Simulation summary

According to r2SCAN, the (11-20) surface of Cr4ZnC2P (P-6m2) (4.3 Å film) has a DOS near E<sub>F</sub> (about ±0.2 eV) of 0.432 states/eV per atom, a spin polarisation of the electronic states near the Fermi level of 3.44 % and a max. atomic spin moment m<sub>s</sub> of 1.587 μ_B.

According to r2SCAN+rVV10, the (10-11) surface of LaCu2P2 (P-3m1) (12.1 Å film) has a DOS near E<sub>F</sub> (about ±0.2 eV) of 0.659 states/eV per atom.

According to r2SCAN, the MgFeIr<sub>2</sub> (110) surface (Fm-3m) (4.3 Å thick layer) has a DOS near E<sub>F</sub> (about ±0.2 eV) of 0.995 states/eV per atom, a spin polarisation of the electronic states near the Fermi level of -1.55 % and a max. atomic spin moment m<sub>s</sub> of 3.197 μ_B.

According to PBEsol, Ta<sub>3</sub>TiVC<sub>5</sub> (I4mm) has a DOS near E<sub>F</sub> (about ±0.2 eV) of 0.392 states/eV per atom, a Voigt–Reuss–Hill shear modulus of 226.2 GPa, a VRH Young's modulus of 549.8 GPa, an elastic stiffness constant C<sub>11</sub> of 617.5 GPa, an elastic stiffness constant C<sub>12</sub> of 227.4 GPa and an elastic stiffness constant C<sub>13</sub> of 123.9 GPa.

According to r2SCAN, a (001) surface slab of TiPdP (~11 Å thick, indexed on the ordered crystal's axes, outermost Ti replaced by Hf) has a DOS near E<sub>F</sub> (about ±0.2 eV) of 0.653 states/eV per atom.

At the PBEsol level, the Sc<sub>3</sub>CoZn<sub>2</sub> (110) surface (P4/mmm) (6.8 Å thick layer) shows a DOS near E<sub>F</sub> (about ±0.2 eV) of 0.971 states/eV per atom.

At the LDA level, MgLaCu2Al (I-4m2) shows a DOS near E<sub>F</sub> (about ±0.2 eV) of 0.787 states/eV per atom.

At the r2SCAN+rVV10 level, the LaCoNiP<sub>2</sub> (100) surface (I-4m2) (3.8 Å thick layer) shows a DOS near E<sub>F</sub> (about ±0.2 eV) of 0.353 states/eV per atom and a max. atomic spin moment m<sub>s</sub> of 0.000 μ_B.

At the PBEsol level, the (101) surface of Ta4VMn5 (P4/mmm) (11.7 Å film) shows a DOS near E<sub>F</sub> (about ±0.2 eV) of 0.734 states/eV per atom.

According to optB88-vdW, the (100) surface of Mg2PtPd3 (Cmmm) (6.0 Å film) has a DOS near E<sub>F</sub> (about ±0.2 eV) of 0.685 states/eV per atom.

At the LDA level, the FePt<sub>3</sub> (100) surface (I4/mmm) (5.8 Å thick layer) shows a DOS near E<sub>F</sub> (about ±0.2 eV) of 1.294 states/eV per atom, a spin polarisation of the electronic states near the Fermi level of -36.98 % and a max. atomic spin moment m<sub>s</sub> of 3.282 μ_B.

According to optPBE-vdW, InSnSe3 (P-1) has a DOS near E<sub>F</sub> (about ±0.2 eV) of 0.263 states/eV per atom.

At the MS-B86bl level, the Ca<sub>2</sub>PtP (010) surface (Amm2) (8.6 Å thick layer) shows a DOS near E<sub>F</sub> (about ±0.2 eV) of 0.475 states/eV per atom.

According to HSE06, the LaNi<sub>4</sub>Zn<sub>2</sub> (100) surface (I4/mmm) (9.3 Å thick layer) has a DOS near E<sub>F</sub> (about ±0.2 eV) of 0.420 states/eV per atom.

At the r2SCAN level, the CrAl<sub>3</sub> (0001) surface (P6<sub>3</sub>/mmc) (9.1 Å thick layer) shows a DOS near E<sub>F</sub> (about ±0.2 eV) of 0.482 states/eV per atom, a spin polarisation of the electronic states near the Fermi level of -18.38 % and a max. atomic spin moment m<sub>s</sub> of 3.352 μ_B.

At the r2SCAN level, a (101) surface slab of Rh<sub>5</sub>Zn (film thickness ~10 Å, {331}-oriented with respect to the parent cubic axes) shows a DOS near E<sub>F</sub> (about ±0.2 eV) of 1.307 states/eV per atom.

At the rev-vdW-DF2 level, the SrCa<sub>2</sub>In<sub>2</sub>Ge (010) surface (Cmcm) (17.5 Å thick layer) shows a DOS near E<sub>F</sub> (about ±0.2 eV) of 0.461 states/eV per atom.

At the PBEsol level, the (100) surface of Ni2MnGa (I4/mmm) (3.7 Å film) shows a DOS near E<sub>F</sub> (about ±0.2 eV) of 0.592 states/eV per atom, a spin polarisation of the electronic states near the Fermi level of -8.14 % and a max. atomic spin moment m<sub>s</sub> of 3.731 μ_B.

At the r2SCAN level, the IrInO<sub>4</sub> (001) surface (P2/c) (5.3 Å thick layer) shows a DOS near E<sub>F</sub> (about ±0.2 eV) of 0.533 states/eV per atom.

According to rev-vdW-DF2, the WIr<sub>5</sub>Al<sub>4</sub> (110) surface (P4/mmm) (4.1 Å thick layer) has a DOS near E<sub>F</sub> (about ±0.2 eV) of 0.843 states/eV per atom.

According to AM05, NiV2S4 (C2/m) has a DOS near E<sub>F</sub> (about ±0.2 eV) of 0.724 states/eV per atom.

At the v2-sregTM level, the (110) surface of MgSc2Ir (Fm-3m) (7.0 Å film) shows a DOS near E<sub>F</sub> (about ±0.2 eV) of 1.015 states/eV per atom.

According to r2SCAN+rVV10, the Co<sub>2</sub>CuSn<sub>4</sub> (10-11) surface (R-3m) (3.5 Å thick layer) (remark: doubtful) has a DOS near E<sub>F</sub> (about ±0.2 eV) of 0.776 states/eV per atom.

According to rVV10, MnNb<sub>2</sub>S<sub>6</sub> (C2/m) (remark: not the ground state) has a DOS near E<sub>F</sub> (about ±0.2 eV) of 0.315 states/eV per atom, a spin polarisation of the electronic states near the Fermi level of -51.06 %, a Voigt–Reuss–Hill shear modulus of 23.47 GPa, a VRH Young's modulus of 59.73 GPa, a max. atomic spin moment m<sub>s</sub> of 2.857 μ_B and a Poisson's ratio (Hill) of 0.272.